DFT results

AlN, Li<sub>Al</sub>-Ga<sub>Al</sub> associate, charge 0, spin 1, about Cs symmetry, nucleus: Al with 4 N at 1.87 to 1.92 Å, 1.92 Å from the atom with the most spin by HSE06 hybrid DFT (remark: the isotropic part lacks core polarization) -> principal ²⁷Al hyperfine value (smallest in size) -10.6 MHz, principal ²⁷Al hyperfine value (middle in size) -12.4 MHz, principal ²⁷Al hyperfine value (largest in size) -12.6 MHz